Calculated properties

HfTiSi (I4/mmm) by HSE06 hybrid DFT => density of states within about 0.2 eV of the Fermi level 0.695 states/eV per atom
PtPd₂Au (P4/mmm), on the lattice of PtPd2Cu by HSE06 hybrid DFT => density of states within about 0.2 eV of the Fermi level 0.722 states/eV per atom, mean Fermi velocity 4.874 10⁵ m/s